First-principles data

According to rev-vdW-DF2, PdPtSb2(10-10) surface (P-3m1) (10.7 Å thick) (remark: doubtful: it includes the strain energy of another functional's geometry) has an E_surf of 0.85 J/m2.